First-principles data

Formula, Symmetry, System, Theory, Remark, Specific surface energy [J/m2]
Mn-Ga-Al compound MnGaAl2, "I4/mmm, #139", "(100) slab, 3.7 Å thick film", SOGGA, doubtful: it includes the strain energy of another functional's geometry, 1.68
Mg-Zr-Rh compound Mg2ZrRh, "I4/mmm, #139", "(100) slab, 8.6 Å thick film", HISS, doubtful: it includes the strain energy of another functional's geometry, 1.35
(001) Ta4InSe4S4 surface, "F-43m, #216", 15.6 Å thick film, PET-MAD-S 1.6 (machine-learned potential), -, 0.26
Sc2SbS, R3m, "(11-20) surface, 9.3 Å film", HSE, doubtful: it includes the strain energy of another functional's geometry, 0.90